First-principles data

Hf2TaVCr8 in P-4m2 | MACE-MPA-0 (machine-learned potential) | formation energy per atom -0.1 eV/atom
Pt2NbSe6 in C2/m | rev-vdW-DF2 | density of states within about 0.2 eV of the Fermi energy 0.574 states/eV per atom
GaAs in Cmcm, lattice fixed to that of InAs | OFR2 | density of states within about 0.4 eV of the Fermi energy 0.439 states/eV per atom
C8H5FN4 in P-1, under 3 GPa pressure | DD-RSH-CAM | calculated E_gap 4.6 eV
Al2Si4S11 in P-1 | HSE06+D3 | calculated smallest valence-to-conduction band gap at the same k-point 3.090 eV | hole eff. mass (directional harmonic avg.) 1.687 m0
Zr2Co2Cu in C2/c | DFT-r2SCAN | average volume per atom 15 Å^3/atom
ZnBa2O3 in Immm, uniaxial strain ∥ [100]: +2% | PBEsol+D3(BJ) | me* 0.56 m0
CoFeB2 in Amm2 | DFT (LDA) | total magnetic moment per atom 0.1 μ_B/atom
ordered Ga0.25Al0.75P in Pmm2, +1.5% biaxial (100) strain at constant perpendicular cell length | GW (G0W0 from r²SCAN) | calculated smallest valence-to-conduction band gap at the same k-point 2.463 eV
TiTe3 in P4/mmm, +2% biaxial strain in the (110) plane | BLYP | density of states within about 0.2 eV of the Fermi energy 0.834 states/eV per atom | average band velocity magnitude at EF 4.869 10⁵ m/s | spin polarization around the Fermi energy 56.41 % | largest local magnetic moment (spin contribution) 1.611 μ_B
Pd9Ca2Sr in R-3m | DFT-r2SCAN | calculated E_gap 0.0 eV
ScInGaAlSe6 in R3 | WC | calculated E_gap 1.0 eV